DFT results

Within r2SCAN meta-GGA, SiS2 (C2) is found to have a formation energy per atom of -0.6 eV per atom. In the lab, SiS2 (Ibam) shows a formation enthalpy of -250.6 kJ/mol (298 K).
Sr2RuMnO6 (No. 87) was studied in PBE+U, where its formation energy per atom equals -2.4 eV per atom.
Ta3SbO10 (No. 99) was studied in SevenNet-l3i5 (machine-learned potential), where its formation energy per atom equals -2.3 eV per atom.
Within GGA-PBE, Ba3Ti2SnO9 (No. 38) is found to have a formation energy per atom of -2.8 eV per atom.
AuBiNF (No. 156) was studied in DFT-LDA (remark: doubtful: it includes the strain energy of another functional's geometry), where its formation energy per atom equals 0.0 eV per atom.
Within GGA-PBE, ScInN2 (P4/mmm) is found to have a formation energy per atom of -0.7 eV per atom.
CrRh3 (No. 221) was studied in GGA-PBEsol, where its formation energy per atom equals -0.1 eV per atom.
HfSn5O6 (No. 174) was studied in GGA-PBEsol, where its formation energy per atom equals -1.5 eV per atom.
Ta3TiC4 (No. 65) was studied in MACE-MPA-0 (machine-learned potential), where its formation energy per atom equals -0.7 eV per atom.
PdNiZn2 (No. 123) was studied in GGA-PBE, where its formation energy per atom equals -0.4 eV per atom.
CsKH6GeO6 (R3) was studied in r2SCAN meta-GGA, where its formation energy per atom equals -1.4 eV per atom.
cassiterite (tin(IV) oxide) was studied in GGA-PBE (remark: doubtful: it includes the strain energy of another functional's geometry), where its formation energy per atom equals -1.6 eV per atom. As measured, it has a formation enthalpy of -580.7 kJ/mol (tetragonal, 298 K).
cubic lead hafnium oxide (No. 221) (starting from the Pm-3m structure) was studied in revTPSS, where its formation energy per atom equals -2.6 eV per atom.
Within r2SCAN+D3(BJ), SrSnBr4 (No. 129) is found to have a formation energy per atom of -1.7 eV per atom.
Within PET-OMat-S+D3(BJ) (machine-learned potential), ordered WS1.5Se0.5 (No. 25) is found to have a formation energy per atom of -0.9 eV per atom.
Within r2SCAN meta-GGA, Rb3K3Ag2O2 (P-4m2) (remark: doubtful: it includes the strain energy of another functional's geometry) is found to have a formation energy per atom of -0.6 eV per atom.
aluminum orthoniobate (No. 14) was studied in r2SCAN meta-GGA (remark: doubtful: it includes the strain energy of another functional's geometry), where its formation energy per atom equals -2.9 eV per atom.
Within MACE-MPA-0 (machine-learned potential), YSc2AlN4 (No. 25) is found to have a formation energy per atom of -1.5 eV per atom.
Within GGA-PBEsol, lanthanum metaborate (No. 5) (remark: doubtful: it includes the strain energy of another functional's geometry) is found to have a formation energy per atom of -2.8 eV per atom.
Ba2ZnOsO6 (Fm-3m) was studied in GGA-PBE, where its formation energy per atom equals -1.9 eV per atom.
Within PET-MAD-S 1.6 (machine-learned potential), ordered Ga0.25Al0.75P0.25Sb0.75 (No. 8) is found to have a formation energy per atom of -0.3 eV per atom.
Within GGA-PBE, Bi2TiAlO6 (No. 38) (remark: doubtful: it includes the strain energy of another functional's geometry) is found to have a formation energy per atom of -2.0 eV per atom.
ordered Sc0.75Ga0.25N (No. 65) was studied in PET-OMat-S (machine-learned potential), where its formation energy per atom equals -1.5 eV per atom.
Within GGA-PBEsol, ordered Hf0.5Ti0.5B (No. 26) is found to have a formation energy per atom of -0.8 eV per atom.